[r²SCAN+rVV10] amorphous SiO₂ with 4.1 × 10¹⁴ Si-CH₃ groups/cm², etch step (*O)2Si(CH3)2 + HF(g) → (*O)SiF(CH3)2 + *OH (HF breaking the Si-O back bond), at the silicon atom that originally has 1.64 and 1.65 Å Si-O bonds and 1.84 and 1.85 Å Si-C bonds, losing the 1.65 Å bond, 1.45 nm² per cell (remark: not checked against measurements; may include the release of crowding strain; one patch of a glass that a learned potential made; one site of one small amorphous model): energy change on forming the product from the separated reactants = -0.34 eV
[rev-vdW-DF2] decomposition of surface-bound CH₂C(CH₂)NH₂ to surface-bound CH₂C(CH₂)NH and hydrogen adatom on Cu(111) (remark: not checked against measurements): reaction energy at infinite separation of the adsorbed species = 0.61 eV
[rev-vdW-DF2] the reaction SiF2I2* → SiF2I* + I* on Si-terminated NiSi2(111) (remark: not checked against measurements): reaction energy at infinite separation of the adsorbed species = -1.09 eV
[optB88-vdW//rev-vdW-DF2] CH₃CH₂CH₂CH₂* → CH₃CH₂CH₂CH* + H* on the Si-terminated C54-TiSi₂(111) surface (remark: not checked against measurements): reaction energy at infinite separation of the adsorbed species = 0.35 eV
[optB88-vdW//rev-vdW-DF2] IrH(PF₃)₃(ads) → IrH(PF₃)₂(ads) + PF₃(ads) on Ir(111) (remark: this method puts whole depositions too far uphill): reaction energy at infinite separation of the adsorbed species = -0.53 eV
[rev-vdW-DF2//r²SCAN+rVV10] bare W(110), reaction [C3H9O3Si]* + HfCl4 → Cl* + [C3H9O3Si]HfCl3* at a full inhibitor layer of trimethoxy(phenyl)silane (bound by SiPh(OMe)3 → SiC9H13O3* + ½ H2; 1.3 per nm²), 1.48 nm² cell (remark: not checked against measurements): E(adsorbed products) − E(separated reactants) = -1.51 eV
[HSE06-D3(BJ)//r²SCAN+rVV10 with a ωB97M-V cluster correction] otherwise H-terminated Si(110), reaction SiH2(g) → SiH2* (addition to dangling bonds; the Si atom bridges the two sites) at two bonded surface atoms (bare Ge and bare Ge), 1.25 nm² surface cell (remark: not checked against measurements; a structure isn't fully relaxed): E(product) − E(separated reactants) = -2.70 eV
[rev-vdW-DF2] reaction chd* → cyclo[CH2CHCHCHCHCH]* + H* on Si-terminated tetragonal WSi2(112), chd: 1,3-cyclohexadiene (remark: not checked against measurements): reaction energy at infinite separation of the adsorbed species = 0.03 eV
[optB88-vdW//rev-vdW-DF2] reaction between adsorbed cyclo[C(C(CH₂)(CH₃))CHCHC(CH₃)CHCH] and adsorbed O that yields adsorbed cyclo[C(C(CH)(CH₃))CHCHC(CH₃)CHCH] and OH on Ru(0001) (remark: not checked against measurements): reaction energy at infinite separation of the adsorbed species = 0.55 eV
[optB88-vdW//r²SCAN+rVV10] amorphous TiO2 with 4.1 OH per nm², reaction Ru(tmm)(CO)3 → Ru(tmm)(CO)2* + CO (Ru(tmm)(CO)3 = tricarbonyl(trimethylenemethane)ruthenium) at a full inhibitor layer of acetic acid (bound by AcOH + OH* → C2H3O2* + H2O; 4.1 per nm²), less one molecule per cell,, 1.46 nm² cell (remark: not checked against measurements; one patch of a glass that a learned potential made): E(adsorbed products) − E(separated reactants) = 0.34 eV, reaction energy from the separated reactants to the separated products = 0.68 eV
[r²SCAN+rVV10//rev-vdW-DF2] AlBr + H → Al + HBr (all species adsorbed on Mo(110)) (remark: this method puts whole depositions too far uphill): reaction energy at infinite separation of the adsorbed species = 2.22 eV
[r²SCAN on r²SCAN+rVV10 geometries] non-crystalline SiC hydrogenated to 42 at.% H (cell formula Si₄₀C₄₄H₆₀), reaction Si-Si + HF → Si-F + H-Si of one molecule with one Si-Si bond, for cleavage of one typical 2.4 Å bond between the Si under attack (bound to 1 H, 1 C, 2 Si) and the departing Si (bound to 3 C, 1 Si, at 89°, 111° and 119° to that bond) (remark: the same calculation in r2SCAN+rVV10 missed its lab check on reaction energies; the glass is a bond-switching model): energy of reaction from the separated gas molecule and glass, negative when energetically favored = -0.25 eV